First-principles data

compound	case	method	remark	solute binding energy at the most stable site relative to a substitutional site in bulk MoSi2, negative if bound [eV]
C11b MoSi2 with Sb substituted on Si sites at the (114)[1-10] symmetric tilt grain boundary	one solute atom per 0.81 nm²	RPBE	not checked against measurements	-1.04
molybdenum on Si sites in the tetragonal MoSi2(110) / N-terminated TiN(111) coincidence interface	one antisite atom per 0.71 nm², matched at 4:9 surface cells, rotated by 0.1°, TiN strained by 0.9% and 0.6%	r2SCAN	not checked against measurements; an idealized interface, with no sites tried inside the TiN; the antisite atom relaxes over 1 Å off that site	-3.29